Calculated properties

Task: estimate the r2SCAN+rVV10 result for Te4Y3 in Pbam, orthorhombic.
Answer: width of the photon-energy range with hyperbolic dispersion 0.29 eV and mean interband ε″ (800–2500 nm) 4.0

Task: estimate the DFT-r2SCAN result for Ag6AlBa2Mg in R-3m, rhombohedral.
Answer: width of the photon-energy range with hyperbolic dispersion 0.00 eV and mean interband ε″ (800–2500 nm) 40